First-principles data

Calculations on oxygen in an interstitial position in HgMgSi$_2$As$_4$ [I$\bar{4}$] with the study of a defect (r²SCAN, against HSE06's band edges) yield an energy of formation of the defect with the Fermi energy at the gap centre, in the growth limit that favours it of 2.67 eV and an interstitial formation energy at mid-gap (elemental reference) of -1.98 eV.

With DFT-HSE06, we obtain for BaSr2O3 [P-3m1] a theoretical minimum direct band gap of 4.13 eV.

Calculations on RuCo$_3$Sc$_4$ [P4/mmm] with DFT-r2SCAN yield a formation energy of the most stable exchange antisite pair of 0.22 eV.

With r²SCAN+rVV10, we obtain for FeErB [P4/nmm] an exfoliation energy (E$_{exf}$) of 115.7 meV/Å^2 and an exfoliation energy excluding the vdW contribution of 96.26 meV/Å^2.

Calculations on Zn$_{15}$CaSi$_8$O$_{40}$ [P1] with DFT-r2SCAN yield a V/N of 13.7 Å^3/atom.

With PET-MAD, by classical dynamics at 300 K, we obtain for CdTi$_2$C MAX phase (temperature: 1600) a linear thermal expansion coefficient at 300 K from molecular dynamics with a universal interatomic potential of 9.6 ppm/°C.

Calculations on Ca$_5$P$_8$ [C2/m] with DFT-r2SCAN yield a heat of formation of -1.08 eV per atom.

Calculations on Ag2GeS3 [Cmc21] with HSE06 with spin-orbit coupling where it matters, at 300 K yield a hole density-of-states effective mass (HSE06) of 1.62 m₀.

Calculations on MgSnB$_2$O$_6$ [R$\bar{3}$] with r²SCAN's bands and phonons, by Fröhlich's formula yield a Fröhlich coupling constant α of the more strongly coupled carrier (r2SCAN phonons) of 5.2.

Calculations on a (100) slab of zircon-type HfSiO$_4$ with the study of adsorption in HSE06+D4 (starting from r²SCAN+rVV10's structures) yield a HSE06-D4 E$_{ad}$ of H of 1.67 eV.

Calculations on TiPt$_7$Pd$_8$F$_{48}$ [R$\bar{3}$] with r²SCAN0 (remark: the magnetic order is undecided) yield a maximum local magnetic moment of 1.52 Bohr magnetons, a saturation magnetic polarisation J$_s$ of 0.22 T and a magnetic energy difference ΔE = E$_{other}$ − E$_{FM}$ (lowest-energy other order) of 2 meV per magnetic atom.

Calculations on Ag$_2$Ca$_3$Cl$_8$ [R$\bar{3}$m] with DFT-r2SCAN yield a V/N of 27.2 Å^3/atom.

Calculations on CuRe$_8$Ce$_8$Ca$_7$H$_{48}$ [R3m] with DFT-r2SCAN yield a mass density of 6.36 g cm⁻³, an E$_{hull}$ (compound itself excluded from the hull) of 9 meV atom⁻¹ and a cohesive energy E$_c$ of 3.65 eV per atom.

With DFT-HSE06, we obtain for InBe$_{15}$Ge$_{16}$P$_{32}$ [P$\bar{4}$] a V/N of 17.7 Å^3/atom.

With DFT-r2SCAN, we obtain for a (0001) slab of FeSr$_3$N$_3$ [P6$_3$/m] a r2SCAN molecular adsorption energy of NH$_3$ of -0.71 eV.

Calculations on ilmenite-type TiZnO$_3$ [R$\bar{3}$] with r²SCAN+rVV10 yield a surface energy for the energetically favored orientation and termination of 0.95 J m-2.

Calculations on Al$_{15}$Zn$_{16}$SbO$_{16}$N$_{16}$ [Cm] with r²SCANh yield a theoretical bandgap of 2.85 eV.

Calculations on helium in an interstitial position in Ru$_7$Ba$_2$O$_{18}$ [P$\bar{1}$] with DFT-r2SCAN yield an interstitial helium binding energy of -1.25 eV, a change in cell volume induced by one extra helium atom of 7.4 Å^3 and a ΔM$_{tot}$ of the cell on adding one He atom of 0.00 Bohr magnetons.

With DFT-r2SCAN, we obtain for the (11-20) surface of Dy₂PdZn₁₆ [R3m] a surface formation energy of 1.30 J m-2.

With DFT-PBEsol, we obtain for LaNiBiO [P4/nmm] a mass density of 9.03 g cm⁻³, an E$_{hull}$ (compound itself excluded from the hull) of 100 meV atom⁻¹ and a density of states at the Fermi level of 0.53 per eV per atom.

Calculations on Nb$_3$SiTe$_6$ [Pnma] with r²SCAN+rVV10 yield an exfoliation energy (E$_{exf}$) of 23.05 meV/Å^2.

With r²SCAN+rVV10, we obtain for a (110) slab of GaY$_3$O$_6$ [Cmc2$_1$] a χ (semilocal DFT) of 1.26 eV and a depth of the valence band maximum below the vacuum level in semilocal DFT of 5.61 eV.

Calculations on PdCuO$_2$ [Pmmm] with DFT-r2SCAN yield a maximum local magnetic moment of 0.51 Bohr magnetons, a saturation magnetic polarisation J$_s$ of 0.00 T, an absolute DOS spin polarization at E$_F$ of 0.00 % and a magnetic energy difference ΔE = E$_{other}$ − E$_{FM}$ (lowest-energy other order) of -32 meV per magnetic atom.

Calculations on Y$_5$Gd$_3$O$_{12}$ [P1] with DFT-r2SCAN yield a mass density of 6.04 g cm⁻³, an E$_{hull}$ (compound itself excluded from the hull) of 1 meV atom⁻¹ and a cohesive energy E$_c$ of 7.15 eV per atom.